{"compound": "Ti2Sc2O7", "space_group": "C2/m, no. 12", "method": "revTPSS", "remark": "doubtful: it includes the strain energy of another functional's geometry", "formation energy [eV/atom]": -3.23}
{"compound": "Ga3Al3As4P2", "space_group": "Cm, no. 8", "method": "GGA-PBE", "volume [Å³/atom]": 22.6}
{"compound": "Co10TiCa", "space_group": "P6/mmm, no. 191", "method": "PET-OMat-S (machine-learned potential)", "formation energy [eV/atom]": 0.07}
{"compound": "InI", "system": "sheet, -0.5% uniaxial strain in its plane, at right angles to a shortest lattice vector", "method": "DFT-LDA", "energy relative to the unstrained cell [meV/atom]": 0.034, "uniaxial stress, positive in tension [N/m]": -0.033}
{"compound": "InAg2Ge", "space_group": "Fm-3m, no. 225", "method": "PET-OMat-S (machine-learned potential)", "lowest optical phonon at the zone centre (negative if imaginary) [cm⁻¹]": 54.74}
{"compound": "ZnO", "method": "GGA-PBEsol", "calculated smallest direct gap [eV]": 0.681, "experimental value": "band gap = 3.2 eV (300 K)"}
{"compound": "Ga2InSc3N6", "space_group": "P3m1, no. 156", "system": "-1.2% biaxial strain in the (0001) plane", "method": "r2SCAN meta-GGA", "static dielectric constant": 39.7}
{"compound": "Ga3AlP4", "space_group": "P-43m, no. 215", "system": "on the lattice of AlIn3P4", "method": "DFT-LDA", "mean distance to the nearest neighbour [Å]": 2.481, "mean distance from the Ga site to its 4 nearest neighbours [Å]": 2.480}